Calculated properties

1. Y₆Al₂C (#225): PET-OMAD-S (machine-learned potential) longitudinal sound velocity vl (polycrystalline) 4.992 km s⁻¹, speed of sound (shear waves, polycrystal) 3.033 km s⁻¹, θD from elastic constants 343.1 K
2. Fr₂NaTlF₆ (#225): PET-MAD-S 1.6 (machine-learned potential) longitudinal sound velocity vl (polycrystalline) 3.284 km s⁻¹, speed of sound (shear waves, polycrystal) 1.770 km s⁻¹, θD from elastic constants 221.7 K
3. ZrVCo (#74): hybrid DFT (HSE06) (remark: doubtful: it relaxed to a cell whose proportions differ from the given one's by over 8%) longitudinal sound velocity vl (polycrystalline) 5.916 km s⁻¹, speed of sound (shear waves, polycrystal) 2.939 km s⁻¹, θD from elastic constants 400.6 K
4. aluminum monoxycarbide (#115): DFT (PBEsol) longitudinal sound velocity vl (polycrystalline) 9.542 km s⁻¹, speed of sound (shear waves, polycrystal) 5.486 km s⁻¹, θD from elastic constants 812.4 K
5. NaLiAgSb (#216): PET-MAD-S 1.6 (machine-learned potential) longitudinal sound velocity vl (polycrystalline) 3.618 km s⁻¹, speed of sound (shear waves, polycrystal) 2.064 km s⁻¹, θD from elastic constants 251.3 K
6. Al₂Nb₄MoW₅ (#8): DFT (r2SCAN) longitudinal sound velocity vl (polycrystalline) 5.090 km s⁻¹, speed of sound (shear waves, polycrystal) 2.371 km s⁻¹, θD from elastic constants 313.2 K
7. HfWCu₄ (#216): PET-OMat-S (machine-learned potential) longitudinal sound velocity vl (polycrystalline) 4.493 km s⁻¹, speed of sound (shear waves, polycrystal) 2.315 km s⁻¹, θD from elastic constants 321.4 K
8. La3SnO (Imm2): DFT (PBEsol) longitudinal sound velocity vl (polycrystalline) 3.520 km s⁻¹, speed of sound (shear waves, polycrystal) 1.783 km s⁻¹, θD from elastic constants 198.6 K